Calculated properties

| formula | system | functional | remark | binding energy to the surface (negative if bound) [eV] |
|---|---|---|---|---|
| trimethylsiloxy-functionalized α-cristobalite SiO2(101) (2.4 OSiMe3 and 2.4 OH per nm²) with adsorbed AlCl3 | molecular adsorbate, areal density 0.61 nm⁻² | rev-vdW-DF2//r2SCAN+rVV10 | not checked against measurements; distant slab atoms move, so it may depend on the cell's size; one of several forms of this termination; counts from the monomer, though the vapour can be largely dimers | -1.35 |